Computed values

According to r2SCAN+rVV10, trigonal Ta$_{2}$MoSe$_{4}$Te$_{2}$ [P3m1] (biaxial ε$_{∥}$ = +3%, (0001) plane) has a mean atomic volume of 25 Å3/atom.

At the r2SCAN level, Ga5BP4Sb2 [P3m1] shows a mean atomic volume of 21 Å3/atom.

At the r2SCAN+D4 level, C13H6S12 [P-1] (at 0.5 GPa) shows a directionally averaged hole effective mass (harmonic mean) of 1.114 mₑ.

At the PET-OMat-S (machine-learned potential) level, tetragonal Sc$_{5}$HfAg$_{4}$ [P4/mmm] shows a mean atomic volume of 21 Å3/atom.